HNMe2 adsorbed on fluorinated β-Ga2O3(010), with 2.9 terminal F and 8.7 bridging F per nm², non-dissociative adsorption, θ = 0.73 nm⁻² | ωB97M-V//r2SCAN+rVV10 (remark: not checked against measurements; the surface is metastable, as it has a lower form) | adsorption energy (negative if bound): -2.27 eV
P-substituted SnO$_2$ (P42/mnm, Sn-site dopant fraction x = 6.25%, N_P = 1.7×10²¹ cm⁻³), neutral dopants in a periodic supercell, undoped r2SCAN lattice parameters, without SOC | HSE06 on r2SCAN geometries (remark: not checked against measurements) | shift on doping of the lowest level into which the valence band edge splits: -0.385 eV | spectral weight of the lowest level into which the valence band edge splits: 8 % | shift on doping of the second-lowest level into which the valence band edge splits: 0.142 eV | spectral weight of the second-lowest level into which the valence band edge splits: 87 %
complex-formation step [Zn(C$_2$H$_3$O$_2$)(H$_2$O)$_5$]⁺ + C$_2$H$_3$O$_2$⁻ → [Zn(C$_2$H$_3$O$_2$)$_2$(H$_2$O)$_4$] + H$_2$O in aqueous medium, ligand, in any protonation state: acetate | DLPNO-CCSD(T)/CBS//B3LYP-D4 plus ωB97M-V/SMD solvation with no outer waters (remark: the same calculation in ωB97M-V/SMD missed its lab check; the method's mean absolute error on like measurements is 9.5 log units) | log10 of the binding constant at 25 °C: 5.5
gas-phase dissociation HfCl3(OMe) → HfCl3 + OCH3 | B2GP-PLYP-D3(BJ)//ωB97X-D3(BJ) (remark: not checked against measurements) | bond dissociation energy at 0 K: 5.48 eV
the gas-phase reaction PH2(OMe) → PH3 + HCHO | transition-state theory on PBE0-D3(BJ) (remark: not checked against measurements) | log10 of the high-pressure rate constant in s⁻¹ (200 °C): -20.1 | log10 of the high-pressure rate constant in s⁻¹ (300 °C): -14.3 | log10 of the high-pressure rate constant in s⁻¹ (400 °C): -10.2
the reaction CHCH2OH* → CCH2OH* + H* on Ir(111) | harmonic transition-state theory on optB88-vdW//rev-vdW-DF2 (remark: the same calculation in rev-vdW-DF2 missed its lab check on barriers) | log10 of the forward rate constant in s⁻¹ (200 °C): 9.3 | log10 of the forward rate constant in s⁻¹ (300 °C): 9.9 | log10 of the forward rate constant in s⁻¹ (400 °C): 10.4 | log10 of the backward rate constant in s⁻¹ (300 °C, per site at unit coverages): 4.3
gas-phase dissociative electron attachment e⁻ + MoCp(OMe)2 → MoCp(OMe)⁻ + OCH3 | B2GP-PLYP-D3(BJ)//ωB97X-D3(BJ) (remark: not checked against measurements; spin-contaminated; an electronic state is unsure) | thermochemical threshold energy at 0 K: 3.14 eV
reduced-density amorphous InGaZnO$_4$ (ρ = 5.53 g cm⁻³), Zn atom (bonded to 4 O; 3.67 Å from the defect) at an O vacancy holding one H (charge -1; as H on metal; the missing O was bonded to 1 In, 1 Ga and 2 Zn; nearest metals Zn at 1.9 Å, Ga at 1.9 Å, In at 2.3 Å, Zn at 2.4 Å and Ga at 3.5 Å) | r2SCAN (remark: not checked against measurements; a learned potential made the glass; it may ionize in a larger cell; metals trap two of the electrons, and in HSE06 such forms are almost never as stable as charge +1; without the cell's charged background, about 0.2 eV higher per unit of positive charge; with the core hole its sign may differ) | initial-state Zn 1s binding-energy shift (relative to its element's mean in the defect-free film): 0.17 eV | initial-state Zn 1s binding-energy shift (relative to the same atom without the defect): 0.29 eV
missing oxygen atom in amorphous In-Ga-Zn oxide with In, Ga and Zn in the atomic ratio 2:1:2, 161-atom cell, configuration 2, Fermi energy at the conduction band edge, ½O$_2$ reference | r2SCAN (remark: a learned potential made the glass; not checked against measurements) | formation energy at the most stable site (charge +2): 1.59 eV | formation energy at the most stable site (charge 0): 2.35 eV
beta-silicon nitride, $\mathrm{Zn_{Si}}$ center, defect charge -2, conc. 1E20 cm-3, w/o free-carrier scattering, directional avg. | HSE06 (partly with r2SCAN force constants) + T-matrix and Boltzmann transport (remark: the same calculation in r2SCAN missed its lab check on dopants that give free carriers; the defect's scattering is probably a little low; may not be converged in the phonon mesh; this method makes the pure crystal's conductivity far too high) | lattice thermal conductivity at 300 K (with only the defect's force-constant change): 104 W/(m K)
(101)-oriented α-cristobalite SiO$_2$ with a single-silanol surface concentration of 4.9 × 10¹⁴ cm⁻², C atom (in C6H15HfN2; bonded to 3 H and C; 2.5 Å above the adsorbate-free surface's top heavy atom) of the adsorbed product of the step O-Hf(NEtMe)3* → O-Hf(NEtMe)(NMeCHMe)* + HNEtMe (earlier: Hf(NEtMe)4 binds at O-H and loses NEtMe as HNEtMe), coverage 0.61 × 10¹⁴ cm⁻² | PBEsol ΔSCF on r2SCAN+rVV10 geometries (remark: its lab check passed, but had no case like this; the product may have lower forms) | core-level C 1s binding energy (from the vacuum level of the adsorbate-free surface, calibrated to one measured line): 289.34 eV
OsOF⁺ formation from gas-phase OsO$_2$F (e⁻ + OsO$_2$F → OsOF⁺ + O + 2e⁻) | r2SCAN-D4//ωB97X-D3(BJ) (remark: not checked against measurements; a ground state's spin is unsure) | thermochemical threshold energy at 0 K: 16.09 eV